Calculated properties

[DFT-r2SCAN] CaRh4As2 (space group P42/mnm, No. 136) (remark: metallic, and in good metals electrons carry most of the heat): bulk/shear modulus ratio = 2.81, v_l = 5.36 km s⁻¹, shear wave velocity = 2.63 km s⁻¹, Debye sound velocity v_D = 2.95 km s⁻¹, Θ_D = 347 K, κ_ph,min = 0.92 W m-1 K-1